Computed values

- bixbyite indium oxide (space group Ia-3), N_O–N_O pair, charge +1, spin 1/2, about C2 symmetry, nucleus: In with 5 O at 2.17 to 2.20 Å and 1 N at 2.28 Å, 2.28 Å from the atom with the most spin, mean of 2 alike: DD-PBE0 on HSE06 geometries (remark: rough, as it's sensitive to the k-mesh; the isotropic part lacks core polarization) isotropic hyperfine coupling constant a_iso for ¹¹⁵In -32.9 MHz, anisotropic ¹¹⁵In hyperfine interaction constant b (A∥ = a + 2b) 4.82 MHz